Q: What does r²SCAN give for the (111) face of L21 AlVNi₂ (outermost layer half a layer of Al, subsurface Ni)?
A: The work function is 4.56 eV.

Task: estimate the r²SCAN result for the (10-2) face of γ0-ZnLi₂SiO₄ (outermost layer Li, subsurface O).
Answer: filled surface-state position with respect to the VB maximum 0.20 eV and isotropic surface stress f (tensile positive) -0.3 N/m

Task: estimate the HSE06 result for the H-Be pair (Hᵢ–Be_B) in h-BN [P6₃/mmc].
Answer: ε(2-/0) − E_v 4.23 eV and E_c − ε(2-/0) 1.32 eV

Q: What does r²SCAN give for HfMgN₂ [R-3m]?
A: The atomization energy per atom with SOC is 5.99 eV atom⁻¹.

Q: What does HSE06 give for C on the N site (C_N) in ordered Ga₀.₁₂₅Al₀.₈₇₅N [Cm] (site at 0.81 0 1, multiplicity 2, Wyckoff letter a)?
A: The ZPL energy for electron capture by the 0 charge state is 3.68 eV, the lattice reorganization energy λ (e⁻ capture, initial q = 0) is 0.73 eV, the mean energy of the phonons coupled to electron capture by a center of charge 0 is 73 meV, the S (Huang–Rhys, lower bound) for e⁻ capture at q = 0 is 10.0, the classical barrier for electron capture by multiphonon emission at a center of charge 0 is 2.96 eV and the PL peak position for radiative electron capture by the 0 charge state is 2.95 eV.

Q: What does r²SCAN give for the (110) surface of Nb3Au [Pm-3n] (ending in Au over Nb)?
A: The work function is 4.73 eV.

Task: estimate the r2SCAN+rVV10 with HSE06 band edges result for O on the Se site (O_Se) in clausthalite (PbSe) (Δμ at the growth limit of lowest defect ΔH_f).
Answer: E_form at the VBM (q = 0) 0.75 eV

Q: What does HSE06 give for a vacancy of O next to a vacancy of Zr in HfZrO4 [Pc] (an ordered alloy) (remark: the host may rearrange around v_O–v_Zr(+2); a lower state of v_O–v_Zr(+2) may be missing; v_Zr(0) can rearrange into a lower defect; the host may rearrange around v_Zr(0); v_Zr can rearrange into a lower defect)?
A: The pair binding energy (energy released on pairing) for Va_O²⁺ + Va_Zr⁰ → (Va_O–Va_Zr)²⁺ is 1.44 eV.

Q: What does r²SCAN give for the Sn-Ga pair (Sn_Ga–Ga_As) in cubic GaAs (remark: Ga_As–Sn_Ga(+1) can rearrange into a lower defect; Ga_As–Sn_Ga(0) can rearrange into a lower defect)?
A: The ε(0/1+) − E_v is 0.00 eV.

Q: What does r²SCAN give for a neutral vacant Mg site (Va_Mg) in ordered Mg₀.₁₂₅Zn₀.₈₇₅O [P3m1] (magnesium-rich environment)?
A: The formation energy E_f is 8.66 eV.

Q: What does r²SCAN give for the (001) face of GaPtAgO₄ [Imma] (outermost layer half a layer of Ga, subsurface 2 O, from the bulk band edges)?
A: The electron affinity χ is 3.72 eV.

Q: What does r2SCAN with HSE06 band edges give for P on the As site (P_As) in IrRhHf₂As₂ [Pm] (1b position, fractional coordinates 0.62, 0.5, 0.38, optimal growth conditions for forming the defect)?
A: The defect formation enthalpy with the Fermi energy at midgap is 0.65 eV.